DFT results

Calculations on the Ge8Ni8Y3(1 1 6) surface [I4/mmm] (spin-unpolarized) with DFT-r2SCAN yield a surface energy of 1.32 J/m².

With a fit to the RPA's screening (on r2SCAN's bands), we obtain for ordered Mg0.75Hg0.25BeTe2 [P-4] an inverse range of the screening of 1.15 Å⁻¹.

Calculations on AlAu2Fe7 [Pmma] with DFT-r2SCAN (remark: the magnetic order is undecided) yield a largest atomic moment of 3.12 μB, a magnetisation of 1.66 T, a size of the spin polarisation at Fermi level of 55 % and a lead of parallel spins over the best other order of 3 meV per magnetic atom.

Calculations on Bi2TiO5 [P1] with DFT-r2SCAN yield a net magnetic moment of 0.00 μB per atom.

With DFT-r2SCAN, we obtain for the AsB4P3(1 0 2) surface [I-42m] an ionization potential of 5.65 eV.

Calculations on Al8BeO16Zn3 [I-42d] with DFT-r2SCAN yield a theoretical band gap of 5.21 eV.

With r2SCAN+U, we obtain for Li2NiO2 [P-3m1] a shear modulus of 83 GPa and a Young's modulus of 206 GPa.

With DFT-r2SCAN, we obtain for Li7CuCo8C32O32 [P-43m] a formation energy of -0.80 eV per atom.

Calculations on Ba2O7Sr2 [P4/m] with r2SCAN+rVV10 yield a density of 5.08 g/cm³, an energy above competing phases of 91 meV/atom and a cohesive energy of 4.81 eV/atom.

With r2SCAN+rVV10, we obtain for the O4PTl3(12-30) surface [P63] a surface energy of 0.31 J/m².

With r2SCAN+rVV10, we obtain for ClLaS [F-43m] a shear modulus of 24 GPa and a Young's modulus of 65 GPa.

With r2SCAN+D4, we obtain for Al2GeSe4 [P-3m1] a volume of 24.7 Å³ per atom.